We ran r2SCAN on Zr2FeCu (Fm-3m, cubic) and found that its volume is 17 Å³ per atom.